dangling bond on a twofold-coordinated N atom (two Si neighbors) close to the SiO2/Si3N4 interface, 0.4 angstroms inside the Si3N4 (amorphous) from interface 1 / DFT (r2SCAN) (remark: one site in one model; shallow levels aren't counted) / thermodynamically stable charge state with EF at the valence band maximum of amorphous Si3N4 0.00 e / thermodynamically stable charge state for EF at the a-Si3N4 CBM -1 e